DFT results

Formula, Symmetry, System, Method, Remark, Isotropic ²⁵Mg hyperfine coupling a [MHz], Axial ²⁵Mg hyperfine coupling b (A∥ = a + 2b) [MHz]
MgO, Fm-3m, "B on Mg's site next to B on Mg's site, charge +1, spin 1/2, about C2 symmetry, nucleus: Mg with 6 O at 2.00 to 2.15 Å and 1 B at 2.43 Å, 2.43 Å from the atom with the most spin, mean of 2 alike", r²SCAN on HSE06 geometries, this charge is never the stable one; the isotropic part lacks core polarization, -1.08, -0.15